Computed values

Crystal; System; Functional; Remark; Core-level C 1s binding energy (from the vacuum level of the adsorbate-free surface, calibrated to one measured line) [eV]
dried a-SiO2 slab with a free OH coverage of 1.4 nm⁻² and strained Si exposed at the surface; "C atom (bonded to 3 H and O; one of 3 alike) of intact adsorbed Si(nPr)(OMe)3, areal coverage of 0.69 per square nanometer"; r2SCAN ΔSCF on r2SCAN+rVV10 geometries; "its lab check passed, but had no case like this; one small patch, and a learned potential made the glass; the surface is metastable, as it has a lower form"; 292.85